First-principles data

iron monosilicide (FeSi) (P21/c, #14) (-0.8% strain applied along the [100] axis) was studied in PBEsol, where its density of electronic states g(E) within roughly 0.2 eV on either side of the Fermi level equals 0.880 states/eV per atom, its spin polarization ratio near the Fermi energy equals -19.90 %, its largest atomic spin magnetic moment equals 0.796 μ_B, its strain energy per atom equals 0.789 meV/atom and its uniaxial stress (tension positive) equals -3.092 GPa. Within r2SCAN, δ′-dititanium nitride is found to have a R(589 nm) of 53.76 %, a refractive index at a wavelength of 589 nm of 3.168, an optical constant k at λ = 589 nm of 3.168, a refractive index at a wavelength of 193 nm of 1.671 and an optical constant k at λ = 193 nm of 1.851.